Simulation summary

When indium on the aluminum site near the interface of a-Al2O3 on a-InGaZnO4 (1.4 Å deep in the a-Al2O3 layer measured from interface 2, bonded to 4 O) is calculated with HISS (remark: one site in one model; shallow levels aren't counted), the charge state stable throughout the band gap of amorphous InGaZnO4 is 0.00 e.